First-principles data

According to r²SCAN, PdPt2SbTe (P21/m) (on the lattice of PdPt2AsTe) (remark: doubtful: the cells may differ in a second way, such as a distortion that only some of them made, so their differences needn't come from the stated change) has an average DOS within approximately ±0.2 eV of the Fermi level of 0.366 states/eV per atom.

At the r²SCAN level, Y4PdNi2Zn (R-3m) shows a crystal density of 6.503 g/cm^3, a mean nearest-neighbour (NN) spacing of 2.954 Å, an a of 4.882 Å, a lattice parameter c of 23.93 Å and an average nearest-neighbor distance at the 14-coordinate Ni site of 3.190 Å.

At the r²SCAN level, trigonal Mg₂Hg₃ZnS₆ (P3m1, trigonal) (at 1 GPa) shows a volume per atom of 23 Å^3/atom.

At the PET-OMat-S (machine-learned potential) level, VNiSi3 (Cmmm) (remark: doubtful: it relaxed to a cell whose proportions differ from the given one's by over 8%) shows a compression modulus of 127 GPa.

At the r²SCAN level, TaP2BiO10 (Cm) (at 8 GPa) shows an a of 8.282 Å, a unit-cell parameter b of 6.724 Å, a lattice parameter c of 6.555 Å, a crystal density of 6.641 g/cm^3, a mean nearest-neighbour (NN) spacing of 1.679 Å and an average nearest-neighbor distance at the 6-coordinate P site of 1.799 Å.

At the LDA level, monoclinic BiTeSe₃ (P2₁/m, monoclinic) (at 2 GPa) shows a calculated VBM–CBM gap of 0.0 eV.

According to SevenNet-0 (machine-learned potential), Pb3S2Te (P63mc) (remark: without LO-TO splitting) has an ω_max(Γ) of 217 cm-1.

According to r²SCAN, tetragonal Sr₂Pd₃AuBi₄ (P4̄m2, tetragonal) has a crystal density of 9.686 g/cm^3, a mean nearest-neighbour (NN) spacing of 2.918 Å, an a of 4.861 Å, a lattice parameter c of 11.08 Å and an average nearest-neighbor distance at the 4-coordinate Au site of 2.844 Å.